Simulation summary

With LAK + Boltzmann transport with a constant relaxation time, we obtain for tetragonal Ni4 Sn2 Sr1 in I4/mcm (r2SCAN-relaxed structure) (remark: the same calculation in r2SCAN missed its lab check on Hall coefficients for a constant mean free path) an ordinary Hall effect (OHE) coefficient in a weak a-axis magnetic field at 295 K (negative for electrons) of -0.818 ×10⁻¹⁰ m³/C, a low-field ordinary Hall coeff. (295 K, B ∥ c, n-type negative) of -2.66 ×10⁻¹⁰ m³/C and an ordinary Hall coefficient R0 in the weak-field limit at 295 K, averaged over directions (negative for electron-like carriers) of -1.43 ×10⁻¹⁰ m³/C. Calculations on NaLuPd6O8 in Pm-3 (r2SCAN structure) with r2SCAN + Boltzmann transport with a constant mean free path (remark: this method missed its lab check; it has a gap, or nearly one, in some functional, so may be no metal; the bands' parts of the mean Hall coefficient nearly cancel, so unequal scattering could change even its sign) yield a low-field Hall coefficient R0 at T = 295 K of 10.6 ×10⁻¹⁰ m³/C. Calculations on hexagonal Ca1 Ge1 Zn1 in P63/mmc (r2SCAN-relaxed structure) with LAK + Boltzmann transport with a constant mean free path (remark: the same calculation in r2SCAN missed its lab check; its Fermi surface is small, so slight doping could change this greatly; the mean Hall coefficient's sign depends on the scattering that is assumed) yield an ordinary Hall effect (OHE) coefficient in a weak a-axis magnetic field at 295 K (negative for electrons) of -130 ×10⁻¹⁰ m³/C, a low-field ordinary Hall coeff. (295 K, B ∥ c, n-type negative) of 123 ×10⁻¹⁰ m³/C and an ordinary Hall coefficient R0 in the weak-field limit at 295 K, averaged over directions (negative for electron-like carriers) of -45.8 ×10⁻¹⁰ m³/C. With LAK + Boltzmann transport with a constant mean free path, we obtain for LaRh in Cmcm (r2SCAN structure, axes a < c < b) (remark: the same calculation in r2SCAN missed its lab check) an ordinary Hall effect (OHE) coefficient in a weak a-axis magnetic field at 295 K (negative for electrons) of -6.28 ×10⁻¹⁰ m³/C, a weak-field ordinary Hall coefficient at 295 K with the magnetic field along the b axis of 15.2 ×10⁻¹⁰ m³/C, a low-field ordinary Hall coeff. (295 K, B ∥ c, n-type negative) of -23.9 ×10⁻¹⁰ m³/C and an ordinary Hall coefficient R0 in the weak-field limit at 295 K, averaged over directions (negative for electron-like carriers) of -4.98 ×10⁻¹⁰ m³/C. Calculations on tetragonal Pb3 Sr2 in P4/mbm (r2SCAN-relaxed structure) with PBEsol + Boltzmann transport with a constant mean free path (remark: the same calculation in r2SCAN missed its lab check) yield an ordinary Hall effect (OHE) coefficient in a weak a-axis magnetic field at 295 K (negative for electrons) of 1.45 ×10⁻¹⁰ m³/C, a low-field ordinary Hall coeff. (295 K, B ∥ c, n-type negative) of 10.6 ×10⁻¹⁰ m³/C and an ordinary Hall coefficient R0 in the weak-field limit at 295 K, averaged over directions (negative for electron-like carriers) of 4.51 ×10⁻¹⁰ m³/C. With PBEsol + Boltzmann transport with a constant mean free path, we obtain for orthorhombic Bi3 Sr2 in Pnna (structure relaxed with r2SCAN, axes chosen so that a > b > c) (remark: the same calculation in r2SCAN missed its lab check; without dispersion, so weakly bound layers or chains may lie too far apart; so anisotropic that a polycrystal's value can lie far from the mean) an ordinary Hall effect (OHE) coefficient in a weak a-axis magnetic field at 295 K (negative for electrons) of 2.24 ×10⁻¹⁰ m³/C, a weak-field ordinary Hall coefficient at 295 K with the magnetic field along the b axis of -13.2 ×10⁻¹⁰ m³/C, a low-field ordinary Hall coeff. (295 K, B ∥ c, n-type negative) of -11.8 ×10⁻¹⁰ m³/C and an ordinary Hall coefficient R0 in the weak-field limit at 295 K, averaged over directions (negative for electron-like carriers) of -7.60 ×10⁻¹⁰ m³/C. With PBEsol + Boltzmann transport with a constant relaxation time, we obtain for monoclinic Ru1 Sc2 Si2 in C2/m (relaxed using the r2SCAN functional, b the shortest axis and a the longest) (remark: the same calculation in r2SCAN missed its lab check on Hall coefficients for a constant mean free path; a component's sign depends on the scattering that is assumed; so anisotropic that a polycrystal's value can lie far from the mean) an ordinary Hall coefficient R0 in the weak-field limit at 295 K, averaged over directions (negative for electron-like carriers) of 5.44 ×10⁻¹⁰ m³/C. Calculations on MgCuSn in F-43m with PBEsol + Boltzmann transport with electron-phonon scattering (remark: the same calculation in r2SCAN missed its lab check on Hall coefficients for a constant mean free path) yield a low-field Hall coefficient R0 at T = 295 K of 2.09 ×10⁻¹⁰ m³/C and a 295 K carrier Hall mobility (phonon scattering only) of 38 cm²/(V s). Calculations on Pt5AlP in P4/mmm (r2SCAN structure) with r2SCAN + Boltzmann transport with a constant relaxation time (remark: this method missed its lab check on Hall coefficients for a constant mean free path; a component's sign depends on the scattering that is assumed) yield an ordinary Hall effect (OHE) coefficient in a weak a-axis magnetic field at 295 K (negative for electrons) of 12.1 ×10⁻¹⁰ m³/C, a low-field ordinary Hall coeff. (295 K, B ∥ c, n-type negative) of 5.77 ×10⁻¹⁰ m³/C and an ordinary Hall coefficient R0 in the weak-field limit at 295 K, averaged over directions (negative for electron-like carriers) of 10.0 ×10⁻¹⁰ m³/C. With LAK + Boltzmann transport with a constant mean free path, we obtain for hexagonal Ge1 Hf1 Ru1 in P-62m (r2SCAN-relaxed structure) (remark: the same calculation in r2SCAN missed its lab check; a component's sign depends on the scattering that is assumed; so anisotropic that a polycrystal's value can lie far from the mean) an ordinary Hall effect (OHE) coefficient in a weak a-axis magnetic field at 295 K (negative for electrons) of -2.81 ×10⁻¹⁰ m³/C, a low-field ordinary Hall coeff. (295 K, B ∥ c, n-type negative) of -20.6 ×10⁻¹⁰ m³/C and an ordinary Hall coefficient R0 in the weak-field limit at 295 K, averaged over directions (negative for electron-like carriers) of -8.74 ×10⁻¹⁰ m³/C. With PBEsol + Boltzmann transport with a constant relaxation time, we obtain for MgCu4Sn in F-43m (r2SCAN structure) (remark: the same calculation in r2SCAN missed its lab check on Hall coefficients for a constant mean free path; the mean Hall coefficient's sign depends on the scattering that is assumed) a low-field Hall coefficient R0 at T = 295 K of -2.24 ×10⁻¹⁰ m³/C. With r2SCAN + Boltzmann transport with a constant mean free path, we obtain for hexagonal In1 Lu1 Pd1 in P-62m (r2SCAN-relaxed structure) (remark: this method missed its lab check; the mean Hall coefficient's sign depends on the scattering that is assumed; the bands' parts of the mean Hall coefficient nearly cancel, so unequal scattering could change even its sign; so anisotropic that a polycrystal's value can lie far from the mean) an ordinary Hall effect (OHE) coefficient in a weak a-axis magnetic field at 295 K (negative for electrons) of 0.846 ×10⁻¹⁰ m³/C, a low-field ordinary Hall coeff. (295 K, B ∥ c, n-type negative) of -3.60 ×10⁻¹⁰ m³/C and an ordinary Hall coefficient R0 in the weak-field limit at 295 K, averaged over directions (negative for electron-like carriers) of -0.636 ×10⁻¹⁰ m³/C. Calculations on BaNi2P2 in I4/mmm (r2SCAN structure) with PBEsol + Boltzmann transport with a constant mean free path (remark: the same calculation in r2SCAN missed its lab check; a component's sign depends on the scattering that is assumed; so anisotropic that a polycrystal's value can lie far from the mean) yield an ordinary Hall effect (OHE) coefficient in a weak a-axis magnetic field at 295 K (negative for electrons) of -1.01 ×10⁻¹⁰ m³/C, a low-field ordinary Hall coeff. (295 K, B ∥ c, n-type negative) of 0.517 ×10⁻¹⁰ m³/C and an ordinary Hall coefficient R0 in the weak-field limit at 295 K, averaged over directions (negative for electron-like carriers) of -0.503 ×10⁻¹⁰ m³/C. With r2SCAN + SOC + Boltzmann transport with a constant mean free path, we obtain for A15 Mo3Ge (r2SCAN-relaxed structure) (remark: the same calculation in r2SCAN missed its lab check; the mean Hall coefficient's sign depends on the scattering that is assumed) a low-field Hall coefficient R0 at T = 295 K of -0.398 ×10⁻¹⁰ m³/C. Calculations on ScNi2Si2 in I4/mmm (r2SCAN structure) with HSE06 + Boltzmann transport with a constant relaxation time (remark: the same calculation in r2SCAN missed its lab check on Hall coefficients for a constant mean free path) yield an ordinary Hall effect (OHE) coefficient in a weak a-axis magnetic field at 295 K (negative for electrons) of 1.12 ×10⁻¹⁰ m³/C, a low-field ordinary Hall coeff. (295 K, B ∥ c, n-type negative) of -0.697 ×10⁻¹⁰ m³/C and an ordinary Hall coefficient R0 in the weak-field limit at 295 K, averaged over directions (negative for electron-like carriers) of 0.514 ×10⁻¹⁰ m³/C. With r2SCAN + SOC + Boltzmann transport with a constant relaxation time, we obtain for orthorhombic Nb1 Re1 Si1 in Ima2 (r²SCAN geometry, c < a < b setting) (remark: the same calculation in r2SCAN missed its lab check on Hall coefficients for a constant mean free path; the mean Hall coefficient's sign depends on the scattering that is assumed) an ordinary Hall effect (OHE) coefficient in a weak a-axis magnetic field at 295 K (negative for electrons) of 11.9 ×10⁻¹⁰ m³/C, a weak-field ordinary Hall coefficient at 295 K with the magnetic field along the b axis of -13.1 ×10⁻¹⁰ m³/C, a low-field ordinary Hall coeff. (295 K, B ∥ c, n-type negative) of -9.58 ×10⁻¹⁰ m³/C and an ordinary Hall coefficient R0 in the weak-field limit at 295 K, averaged over directions (negative for electron-like carriers) of -3.58 ×10⁻¹⁰ m³/C. Calculations on tetragonal La7 Ni16 in I-42m (r2SCAN-relaxed structure) with r2SCAN + Boltzmann transport with a constant mean free path (remark: this method missed its lab check) yield an ordinary Hall effect (OHE) coefficient in a weak a-axis magnetic field at 295 K (negative for electrons) of 3.93 ×10⁻¹⁰ m³/C, a low-field ordinary Hall coeff. (295 K, B ∥ c, n-type negative) of 2.26 ×10⁻¹⁰ m³/C and an ordinary Hall coefficient R0 in the weak-field limit at 295 K, averaged over directions (negative for electron-like carriers) of 3.37 ×10⁻¹⁰ m³/C. Calculations on PdBi in Cmc21 (r2SCAN structure, axes b < a < c) with HSE06 + Boltzmann transport with a constant relaxation time (remark: the same calculation in r2SCAN missed its lab check on Hall coefficients for a constant mean free path) yield an ordinary Hall effect (OHE) coefficient in a weak a-axis magnetic field at 295 K (negative for electrons) of 0.733 ×10⁻¹⁰ m³/C, a weak-field ordinary Hall coefficient at 295 K with the magnetic field along the b axis of 1.19 ×10⁻¹⁰ m³/C, a low-field ordinary Hall coeff. (295 K, B ∥ c, n-type negative) of 2.70 ×10⁻¹⁰ m³/C and an ordinary Hall coefficient R0 in the weak-field limit at 295 K, averaged over directions (negative for electron-like carriers) of 1.54 ×10⁻¹⁰ m³/C. Calculations on orthorhombic Au1 Ca1 Ga1 in Pnma (r²SCAN meta-GGA geometry, axes labelled c, a, b from longest to shortest) with r2SCAN + Boltzmann transport with a constant relaxation time (remark: this method missed its lab check on Hall coefficients for a constant mean free path; the mean Hall coefficient's sign depends on the scattering that is assumed) yield an ordinary Hall effect (OHE) coefficient in a weak a-axis magnetic field at 295 K (negative for electrons) of 4.43 ×10⁻¹⁰ m³/C, a weak-field ordinary Hall coefficient at 295 K with the magnetic field along the b axis of -2.61 ×10⁻¹⁰ m³/C, a low-field ordinary Hall coeff. (295 K, B ∥ c, n-type negative) of 0.804 ×10⁻¹⁰ m³/C and an ordinary Hall coefficient R0 in the weak-field limit at 295 K, averaged over directions (negative for electron-like carriers) of 0.876 ×10⁻¹⁰ m³/C. With r2SCAN + Boltzmann transport with a constant relaxation time, we obtain for hexagonal Co6 Ge6 Hf1 in P6/mmm (r2SCAN-relaxed structure) (remark: this method missed its lab check on Hall coefficients for a constant mean free path; so anisotropic that a polycrystal's value can lie far from the mean) an ordinary Hall effect (OHE) coefficient in a weak a-axis magnetic field at 295 K (negative for electrons) of 2.07 ×10⁻¹⁰ m³/C, a low-field ordinary Hall coeff. (295 K, B ∥ c, n-type negative) of 5.67 ×10⁻¹⁰ m³/C and an ordinary Hall coefficient R0 in the weak-field limit at 295 K, averaged over directions (negative for electron-like carriers) of 3.27 ×10⁻¹⁰ m³/C. With r2SCAN + Boltzmann transport with a constant mean free path, we obtain for tetragonal Cd1 La2 Rh2 in P4/mbm (r2SCAN-relaxed structure) (remark: this method missed its lab check) an ordinary Hall effect (OHE) coefficient in a weak a-axis magnetic field at 295 K (negative for electrons) of -2.85 ×10⁻¹⁰ m³/C, a low-field ordinary Hall coeff. (295 K, B ∥ c, n-type negative) of -6.17 ×10⁻¹⁰ m³/C and an ordinary Hall coefficient R0 in the weak-field limit at 295 K, averaged over directions (negative for electron-like carriers) of -3.96 ×10⁻¹⁰ m³/C. With HSE06 + Boltzmann transport with a constant relaxation time, we obtain for rhombohedral Au2 Sr3 in R-3 (r2SCAN-relaxed structure) (remark: the same calculation in r2SCAN missed its lab check on Hall coefficients for a constant mean free path; the mean Hall coefficient's sign depends on the scattering that is assumed) an ordinary Hall effect (OHE) coefficient in a weak a-axis magnetic field at 295 K (negative for electrons) of -2.55 ×10⁻¹⁰ m³/C, a low-field ordinary Hall coeff. (295 K, B ∥ c, n-type negative) of 1.76 ×10⁻¹⁰ m³/C and an ordinary Hall coefficient R0 in the weak-field limit at 295 K, averaged over directions (negative for electron-like carriers) of -1.12 ×10⁻¹⁰ m³/C. With LAK + Boltzmann transport with a constant relaxation time, we obtain for Ta3Ni2Si in Fd-3m (r2SCAN structure) (remark: the same calculation in r2SCAN missed its lab check on Hall coefficients for a constant mean free path; the mean Hall coefficient's sign depends on the scattering that is assumed) a low-field Hall coefficient R0 at T = 295 K of 2.67 ×10⁻¹⁰ m³/C. With LAK + Boltzmann transport with a constant mean free path, we obtain for rhombohedral Ag4 Sb2 Sr1 in R-3m (r2SCAN-relaxed structure) (remark: the same calculation in r2SCAN missed its lab check; the mean Hall coefficient's sign depends on the scattering that is assumed) an ordinary Hall effect (OHE) coefficient in a weak a-axis magnetic field at 295 K (negative for electrons) of -46.7 ×10⁻¹⁰ m³/C, a low-field ordinary Hall coeff. (295 K, B ∥ c, n-type negative) of 43.7 ×10⁻¹⁰ m³/C and an ordinary Hall coefficient R0 in the weak-field limit at 295 K, averaged over directions (negative for electron-like carriers) of -16.6 ×10⁻¹⁰ m³/C.